Ti2VN3 [C2/m]; r²SCAN; modulus of elasticity in shear 195 GPa; elastic modulus 475 GPa
Cs4RbTh10Ga24 [Pmma]; r²SCAN+rVV10; ρ_calc 6.81 g/cc; formation energy with respect to competing phases 33 meV/atom; cohesive energy per atom 4.18 eV/atom; electronic DOS g(EF) 0.25 per eV per atom
β-molybdic anhydride [P21/c]; HSE; calculated electronic band gap 2.97 eV; vs experiment: MoO3 (Pnma): optical gap 3.05 eV (approximate)
MgZn2As2 [P-3m1]; r²SCAN+rVV10; average volume per atom 18.8 Å^3/atom
Li9Mg6AlO12 [P2/m]; r²SCAN; average volume per atom 8.4 Å^3/atom
MnNi2Pt3 [Cmmm]; r²SCAN; average volume per atom 13.6 Å^3/atom
CaCu2O4 [I41/a]; HSE; calculated minimum direct band gap 2.31 eV
K2Sc6Te9 [P-62m]; r²SCAN+rVV10; average volume per atom 31.2 Å^3/atom
CuZr2N3 [P63/mmc], He_i; r²SCAN; binding energy (BE) of one additional He atom -0.85 eV; excess volume of the cell with one added He atom over the pristine cell 0.0 Å^3; total magnetic moment of the cell with one extra He atom relative to the pristine cell 0.00 Bohr magnetons
pyrite-type SnN2; r²SCAN+rVV10; ρ_calc 7.44 g/cc; formation energy with respect to competing phases 269 meV/atom; cohesive energy per atom 4.09 eV/atom
CsMo30Sb12P24 [Pm]; r²SCAN+rVV10; average volume per atom 19.1 Å^3/atom
titanium(IV) oxide-II (1 1 1) surface [Pbcn], on: cation; r²SCAN; E_ads(NH3) on a metal or metalloid ion -1.38 eV